Calculated properties

crystal & case & theory & remark & ⁶⁷Zn NMR quadrupolar coupling parameter C_Q [MHz] & electric field gradient asymmetry parameter \\
\hline
a-Ga-Zn-O (cation ratio Ga:Zn = 1:1) & Zn atom (neighbours O at 1.88, 1.98 and 2.01 Å; H at 1.61 Å; nearest metal Zn at 3.15 Å; 1.61 Å from the defect) at an O vacancy holding one H (charge +1; as H on metal; the missing O was bonded to 1 Ga and 3 Zn; nearest metals Zn at 1.7 Å, Zn at 1.8 Å, Zn at 2.6 Å, Ga at 3.2 Å and Ga at 3.2 Å) & DFT (r2SCAN) & such values missed their lab check; a learned potential made the glass; includes a lasting rearrangement of the glass & 22.8 & 0.42 \\